Computed values

## hexagonal CaH₂, starting from the Cmcm structure
HSE12 results
remark: doubtful: it includes the strain energy of another functional's geometry
energy relative to the Pnma phase: 62.87 meV atom⁻¹